Simulation summary

Sn2Sc2Ba2O (I4/mmm), on the lattice of Ba2Y2Sn2O | DFT-r2SCAN | nearest-neighbor distance averaged over all atoms: 2.779 angstrom | average distance from the Sc site to its 2 nearest neighbors: 2.419 angstrom
LaAg3O4 (Pm-3n), on the lattice of LaCu3O4 | DFT-r2SCAN | nearest-neighbor distance averaged over all atoms: 2.087 angstrom | average distance from the Ag site to its 4 nearest neighbors: 2.030 angstrom
Pd2CuGe (Pmmn), on the lattice of Pd2CuSn | DFT-r2SCAN | nearest-neighbor distance averaged over all atoms: 2.715 angstrom | average distance from the Ge site to its 12 nearest neighbors: 2.814 angstrom
Cd2PbSSe2 (Cm), on the lattice of HgCd2SSe2 | DFT-HSE06 | nearest-neighbor distance averaged over all atoms: 2.561 angstrom | average distance from the Pb site to its 4 nearest neighbors: 2.840 angstrom
InRbTe (Cmcm), on the lattice of KInTe | DFT-r2SCAN | nearest-neighbor distance averaged over all atoms: 3.128 angstrom | average distance from the Rb site to its 8 nearest neighbors: 3.669 angstrom
ZnAg2Cu3 (Cmmm), on the lattice of Au3Ag2Zn | DFT-r2SCAN | nearest-neighbor distance averaged over all atoms: 2.774 angstrom | average distance from the Cu site to its 12 nearest neighbors: 2.884 angstrom
Si5Ge4Sn (Imm2), +2.4% uniaxial strain along [001], other dimensions held | DFT-HSE06 | nearest-neighbor distance averaged over all atoms: 2.440 angstrom | shortest Si–X distance (X in the first shell): 2.398 angstrom | maximum distance from Si to its first-shell neighbors: 2.568 angstrom
PtBaTl2O4 (I-4m2), on the lattice of K2BaPtO4 | DFT-r2SCAN | nearest-neighbor distance averaged over all atoms: 2.238 angstrom | mean first-shell distance at the Tl site: 2.736 angstrom
Ti4N5 (I4/m), +5.4% shear strain between [110] and [001] | DFT-r2SCAN | nearest-neighbor distance averaged over all atoms: 2.040 angstrom | shortest N–X distance (X in the first shell): 2.039 angstrom | maximum distance from N to its first-shell neighbors: 2.214 angstrom
Pb2Y2ZnW2O12 (R-3), +1% biaxial strain in the (0001) plane, other dimensions held | DFT-r2SCAN | nearest-neighbor distance averaged over all atoms: 2.041 angstrom | shortest Pb–X distance (X in the first shell): 2.539 angstrom | maximum distance from Pb to its first-shell neighbors: 2.563 angstrom
AuAgRb2Cs2P2 (C2), +1.2% shear strain between [010] and [100] | DFT-HSE06 | nearest-neighbor distance averaged over all atoms: 3.001 angstrom | shortest P–X distance (X in the first shell): 2.406 angstrom | maximum distance from P to its first-shell neighbors: 2.452 angstrom
V2TaTiC4 (C2/m), on the lattice of HfTaV2C4 | DFT-r2SCAN | nearest-neighbor distance averaged over all atoms: 2.136 angstrom | average distance from the Ti site to its 6 nearest neighbors: 2.199 angstrom